Computed values

InGaZnO$_{4}$ (amorphous), O atom (bonded to 1 In and 2 Ga; 2.50 Å from the defect) at an O vacancy holding two H (charge +2; as one H on metal and a hydroxyl; the missing O was bonded to 3 In and 1 Ga; nearest metals In at 2.1 Å, In at 2.2 Å, Ga at 2.3 Å, In at 2.4 Å and Ga at 3.4 Å) by r²SCAN (remark: not checked against measurements; a learned potential made the glass; without the cell's charged background, about 0.2 eV higher per unit of positive charge; with the core hole its sign may differ) => initial-state O 1s binding energy relative to the average for oxygen in the defect-free film 0.74 eV, ΔE$_{B}$(O 1s, initial state) with respect to the same site in the defect-free cell 0.30 eV
an adlayer of AlF on Mo(110), 1.12 nm² cell by optB88-vdW//rev-vdW-DF2 (remark: not checked against measurements; lies above a mixture of thinner and denser layers in rev-vdW-DF2) => average E$_{ads}$ at 3.6 adsorbates/nm², negative for exothermic adsorption -2.80 eV, average E$_{ads}$ at 5.3 adsorbates/nm², negative for exothermic adsorption -2.79 eV, average E$_{ads}$ at 8.9 adsorbates/nm², negative for exothermic adsorption -2.86 eV, average E$_{ads}$ at 11.6 adsorbates/nm², negative for exothermic adsorption -2.76 eV, average E$_{ads}$ at 12.5 adsorbates/nm², negative for exothermic adsorption -2.71 eV
reaction Ru(C6H6)(tmm)(g) + 10/3 HCHO(g) → Ru(s) + 5 C2H2(g) + 10/3 CO(g) + 13/3 H2(g), tmm: trimethylenemethane by RPBE//rev-vdW-DF2 (remark: this method missed its lab check, putting depositions too far uphill) => ZPE-uncorrected reaction energy (electronic energies only) 10.45 eV, ΔG at 200 °C with each gas at 1 bar 3.33 eV, ΔG at 300 °C with each gas at 1 bar 2.10 eV, ΔG at 400 °C with each gas at 1 bar 0.85 eV
silicon (100) surface in the 2×1 reconstruction with one bromine atom at each end of every dimer, etch step (*Si)2(*SiBr)SiBr + HF(g) → (*Si)2(*SiBr)SiF + HBr(g) (HF replacing Br), simulation box with 1.18 nm² in-plane area by r2SCAN+rVV10 => Si-F distance at the transition state (a bond that the reaction forms) 1.88 Å, Br-H distance at the transition state (a bond that the reaction forms) 1.62 Å, scissile F–H bond length in the transition structure 1.23 Å, scissile Si–Br bond length in the transition structure 2.65 Å, lower-bound value of the transition structure's imaginary frequency 583 1/cm
amorphous SiO$_{2}$ with 4.1 OH groups/nm², C atom (in C9H24HfN3; bonded to 2 H, N and C; one of 3 alike) of the adsorbed product of the step O-H* + Hf(NEtMe)4 → O-Hf(NEtMe)3* + HNEtMe, adsorbed at a surface density of 0.69 × 10¹⁴ per cm² by r2SCAN ΔSCF on r2SCAN+rVV10 geometries (remark: not checked against measurements; one small patch, and a learned potential made the glass; the surface is metastable, as it has a lower form; the product may have lower forms) => C 1s core-level shift with respect to C bound to 2 H, N and C in gaseous TEMAH 0.30 eV, initial-state part of the C 1s shift (relative to C bonded to 2 H, N and C in gaseous Hf(NEtMe)4) 0.91 eV, final-state (screening) part of the C 1s shift (relative to C bonded to 2 H, N and C in gaseous Hf(NEtMe)4) -0.61 eV
Ir(111) with one Ir atom 2.2 Å below the surface replaced by Al by rev-vdW-DF2 => h_Al above the clean-surface top atomic plane -2.16 Å, distance of Al from the ideal lattice position 0.02 Å, shortest Al–Ir distance 2.65 Å, Bader effective charge of Al 2.19 e, maximum host-atom displacement 0.04 Å
amorphous In-Ga-Zn oxide (In:Ga:Zn = 1:1:4), random O atom, defect-free by r2SCAN with half a core hole (remark: such values missed their lab check; a learned potential made the glass) => 1σ spread of the O K-edge absorption centroid over 32 sites 0.36 eV, normalized first moment of the O K-edge XAS (528 to 548 eV, 1 eV broadening, aligned to the measured ZnO peak), averaged across the 6 sites with bonds to 1 Ga and 2 Zn 538.90 eV, normalized first moment of the O K-edge XAS (528 to 548 eV, 1 eV broadening, aligned to the measured ZnO peak), averaged across the 4 sites with bonds to 1 Ga and 3 Zn 539.16 eV, 4-site mean of the normalised first moment M$_{1}$/M$_{0}$ of the O K-edge XAS for absorbers bonded to 1 In, 1 Ga and 1 Zn (528–548 eV integration window, 1 eV broadening, calibrated against the measured ZnO peak) 538.76 eV, normalized first moment of the O K-edge XAS (528 to 548 eV, 1 eV broadening, aligned to the measured ZnO peak), averaged across the 4 sites with bonds to 1 In and 3 Zn 538.80 eV, spectral center of mass of the oxygen K-edge XAS within 528–548 eV, after 1 eV broadening and alignment to the measured ZnO peak, mean over the 4 oxygen sites 4-fold coordinated by zinc 538.97 eV
adsorbate-free (111) surface of CoSi$_{2}$ with Si/Co/Si as its top three atomic layers, Si atom (in F3Si; bonded to 3 F, and to Co of the surface) of reacted SiF4 (split into F3Si (on Co) and F (on Si)), adsorbed at a surface density of 0.91 × 10¹⁴ per cm² by r2SCAN on r2SCAN+rVV10 geometries (remark: other products may be lower) => ground-state QTAIM charge of Si 2.48 e, Bader charge on core-ionised Si, counting the hole's positive charge 2.28 e, core-hole-induced increase in the adsorbate's Bader electron count (overestimates CT) 0.94
AlH(CH$_{3}$)$_{2}$Cl(ads) → AlH(CH$_{3}$)$_{2}$(ads) + Cl(ads) on CoAl(110) with mixed Al/Co termination by optB88-vdW//rev-vdW-DF2 (remark: this method puts whole depositions too far uphill) => reaction energy with each species adsorbed separately -0.47 eV
amorphous HfO$_{2}$ with 6.7 OH groups/nm², F atom (bonded to Hf of the surface; accepting an H bond from O) of reacted F2 (split into 2 × F (on Hf)), adsorbed at a surface density of 0.84 × 10¹⁴ per cm² by r2SCAN ΔSCF on r2SCAN+rVV10 geometries (remark: its lab check passed, but had no case like this; one small patch, and a learned potential made the glass; other products may be lower) => F 1s core-level binding energy (CLBE, from the surface's pre-adsorption vacuum level, aligned to one measured peak) 689.26 eV
β-Si3N4(0001) with 6.0 NH2 and 6.0 NH per nm², band of the rock of CH3 bonded to Si (mixed with the antisymmetric Si-C stretch of CH3 bonded to Si; the 4th highest in wavenumber of 4 such; one mode per cell) at the reacting site after the step N-H* + SiMe3(NMe2) → N-SiMe2(NMe2)* + CH4, 1.5 nm² cell by rev-vdW-DF2 (remark: not checked against measurements; the product may have lower forms) => surface-normal component of the infrared intensity per cell 0.0 km/mol
polar orthorhombic HfO$_{2}$ with Ti substituting for 12.5% of the cations, 0 GPa, Hf$_{28}$Ti$_{4}$O$_{64}$ quasirandom supercell, single configuration, single domain, 1-axis on the long axis, 3-axis on the polarization vector as defined from cubic fluorite by HSE (remark: not checked against measurements) => elastic stiffness constant C$_{11}$ 196 GPa, elastic stiffness constant C$_{22}$ 381 GPa, elastic stiffness constant C$_{33}$ 375 GPa, elastic stiffness constant C$_{23}$ 101 GPa, elastic stiffness constant C$_{13}$ 24 GPa, elastic stiffness constant C$_{12}$ 63 GPa
Al2 Cu1 in I4/mcm, C trapped at a vacancy of Al, nearest neighbors of C: 4 Al by r²SCAN => C vibrational energy ħω (lowest of three modes, frozen host lattice) 58 meV, C LVM energy (middle of 3 modes, fixed host) 60 meV, highest C vibrational frequency ħω in the rigid-lattice approximation 90 meV
monolayer PtSe$_{2}$ on monolayer HfS$_{2}$ (parallel, AbC BcA stacking), registry given bottom first, anions in caps, strained to a shared lattice constant a by HSE06 on r2SCAN+rVV10 geometries (remark: not checked against measurements) => calculated band gap E$_{g}$ 1.12 eV
C in Fd$\bar{3}$m, isotropic in-plane tensile strain, (110) orientation, out-of-plane lattice spacing optimized by RPBE (remark: not checked against measurements) => theoretical biaxial strength at the first true-stress peak 85.0 GPa, biaxial engineering strain ε$_{peak}$ corresponding to the peak stress 16 %
an adlayer of CH3C on Rh(111), 1.01 nm² cell by optB88-vdW//rev-vdW-DF2 => average formation energy per adsorbed species at 1.0 per square nanometre, relative to CH$_{4}$ and H$_{2}$ in the gas phase 0.89 eV, average formation energy per adsorbed species at 4.0 per square nanometre, relative to CH$_{4}$ and H$_{2}$ in the gas phase 0.93 eV, average formation energy per adsorbed species at 5.0 per square nanometre, relative to CH$_{4}$ and H$_{2}$ in the gas phase 0.94 eV, average formation energy per adsorbed species at 6.0 per square nanometre, relative to CH$_{4}$ and H$_{2}$ in the gas phase 0.95 eV, average formation energy per adsorbed species at 7.0 per square nanometre, relative to CH$_{4}$ and H$_{2}$ in the gas phase 0.99 eV, average formation energy per adsorbed species at 7.9 per square nanometre, relative to CH$_{4}$ and H$_{2}$ in the gas phase 1.04 eV